Task: estimate the CCSD(T)//ωB97X-D3(BJ) result for the dissociation of ClF2 into ClF and F in the gas phase (remark: not checked against measurements).
Answer: bond dissociation energy at 0 K 0.60 eV

Task: estimate the PBE0-D3(BJ)//ωB97X-D3(BJ) result for the dissociation of SnF4(PH3) into SnF3(PH3) and F in the gas phase (remark: not checked against measurements).
Answer: bond dissociation energy at 0 K 4.53 eV

Q: What does PBE0-D3(BJ)//ωB97X-D3(BJ) give for the gas-phase dissociation Zr(OEt)4 → Zr(OEt)3 + OEt (remark: not checked against measurements; a structure keeps a stray imaginary mode)?
A: The bond dissociation energy at 0 K is 4.63 eV.

Q: What does ωB97M-V//ωB97X-D3(BJ) give for the gas-phase dissociation CHI3 → CI3 + H (remark: not checked against measurements)?
A: The bond dissociation energy at 0 K is 3.90 eV.